Calculated properties

- Si transport along the Σ9 (221) symmetric [1-10]-tilt grain boundary in face-centered cubic Ir: RPBE (remark: the same calculation in r2SCAN missed its lab check) segregation energy from the energetically most favorable site in bulk iridium (negative if exothermic) -0.67 eV
- diffusion of H along the coincidence interface between Ir(111) and N-terminated TiN(111), surface cell ratio 16:13, misorientation 13.9°, ε1 = 0.8% and ε2 = 0.8% in TiN: DFT-r2SCAN (remark: this method missed its lab check; an idealized interface) segregation energy from the energetically most favorable site in bulk iridium (negative if exothermic) -1.16 eV